Within DFT (r2SCAN), monoclinic Fe2PdPt6 (C2/m) is found to have a plasma energy of 3.95 eV, a square root of the mean-square Fermi velocity of 3.53 ×10⁵ m/s, a ρ0 × λ of 13.8 ×10⁻¹⁶ Ω m², a minimum plasma frequency of 3.70 eV, a largest principal plasma frequency of 4.27 eV and a ρ0λ along the best axis of 12.6 ×10⁻¹⁶ Ω m².

ScIr2Ga (Fm-3m) was studied in DFT (r2SCAN), where its plasma energy equals 2.23 eV, its square root of the mean-square Fermi velocity equals 5.81 ×10⁵ m/s and its ρ0 × λ equals 63.3 ×10⁻¹⁶ Ω m².

Within r2SCAN+rVV10, tetragonal LaSnTe (I4/mmm) is found to have a plasma energy of 4.28 eV, a square root of the mean-square Fermi velocity of 6.23 ×10⁵ m/s, a ρ0 × λ of 21.1 ×10⁻¹⁶ Ω m², a minimum plasma frequency of 1.59 eV, a largest principal plasma frequency of 5.12 eV and a ρ0λ along the best axis of 15.4 ×10⁻¹⁶ Ω m².

Within DFT (r2SCAN), rhombohedral SrRhCuZn (R3m) is found to have a plasma energy of 4.50 eV, a square root of the mean-square Fermi velocity of 6.71 ×10⁵ m/s, a ρ0 × λ of 16.9 ×10⁻¹⁶ Ω m², a minimum plasma frequency of 3.17 eV, a largest principal plasma frequency of 5.03 eV and a ρ0λ along the best axis of 13.7 ×10⁻¹⁶ Ω m².